DFT results

| Compound | Space group | Case | Functional | Result |
|---|---|---|---|---|
| Zr3AlO | No. 63 | - | r2SCAN | r2SCAN London penetration depth λL in the clean limit, including any SOC correction 65 nm; clean-limit coherence length (r2SCAN, with any SOC correction) 885 nm; product λ⟨ω²⟩ of EPC constant and mean square phonon frequency in r2SCAN, with any SOC correction 277 meV²; ω_log (r2SCAN, with any SOC correction) 20.7 meV; thermodynamic critical field Hc at 0 K 4 mT |
| Ba2YInSe5 | No. 36 | - | r²SCAN+rVV10 | bulk elastic modulus 40 GPa |
| Co9Si4B2 | No. 121 | - | r2SCAN | V/N 10 Å^3/atom |
| σ-Ni2P2O7 | No. 14 | - | r²SCAN+U | enthalpy of formation -2.1 eV atom⁻¹ |
| GeTe2 | I-42d | - | r2SCAN | bulk elastic modulus 15 GPa |
| Mg5Te4S | I-4 | temperature: 300, mass of: Mg, mass: 112.4 | Boltzmann equation in r²SCAN+rVV10, with Mg's mass set to 112.4 | average lattice thermal conductivity at 300 K (BTE, r2SCAN) with the atomic mass of one element changed 5.54 W/mK; maximum directional κL at 300 K from the r2SCAN phonon Boltzmann transport equation with one element's mass modified 5.75 W/mK; lattice thermal conductivity along the least conductive direction at 300 K (BTE, r2SCAN, one element's atomic mass modified) 5.12 W/mK; κ_lat anisotropy ratio (max/min) at 300 K from the r2SCAN phonon BTE with mass substitution on a single element 1.12; r2SCAN BTE isotope-pure κph at T = 300 K, averaged over directions, with one element assigned a different mass 5.72 W/mK; average frequency-normalised phonon broadening at 300 K from Boltzmann transport in r2SCAN with a modified mass for one element 1.04 % |
| CH2ClF | P21 | - | rev-vdW-DF2 | enthalpy of formation -0.6 eV atom⁻¹ |
| Zr2Ga3 | Fdd2 | (131) surface | r²SCAN+rVV10 | surface energy per unit area 2.0 J/m² |
| Ba(ClO4)2 | No. 70 | - | HSE06 | computed smallest direct gap 8.12 eV |
| α-Y2TiO5 | - | temperature: 300, grain: 1 | HSE06 | phonon thermal conductivity in the direction of highest conductivity at 300 K from HSE06 Boltzmann transport calculations 9.78 W/mK; HSE06-BTE average κ_lat at 300 K with no isotope scattering 7.29 W/mK; τ_4ph⁻¹/τ_tot⁻¹ for heat-carrying phonons at T = 300 K (HSE06, Boltzmann equation) 2.7 %; phonon mean free path at which the normalized cumulative κL reaches 0.5 (BTE with HSE06, T = 300 K) 53.9 nm; phonon thermal conductivity along a at 300 K from the BTE with HSE06 force constants 5.78 W/mK; lattice thermal conductivity along the b axis at 300 K from the Boltzmann transport equation with HSE06 9.78 W/mK |
| Na2Au3Ge | No. 166 | - | the Boltzmann equation for a metal (on r²SCAN's electron-phonon coupling, with PBEsol's spin-orbit correction) | conduction-electron mean free path at 300 K calculated with r2SCAN plus any correction for spin-orbit interaction 10.2 nm; r2SCAN electron-phonon resistivity at 300 K, SOC-corrected where applicable 16.96 uOhm cm; electrical resistivity of a square nanowire 8 nm wide at 300 K (r2SCAN, with any SOC correction) 20.8 uOhm cm; Drude relaxation time at 300 K (r2SCAN, with any spin-orbit correction) 8.7 fs; ρ_max/ρ_min over directions (r2SCAN, SOC-corrected where applicable) 2.71; minimum over directions of the phonon-limited resistivity ρ at 300 K (r2SCAN, with SOC correction if any) 9.82 uOhm cm |
| Dy3Rh7Si4 | No. 12 | - | r2SCAN | enthalpy of formation -1.1 eV atom⁻¹ |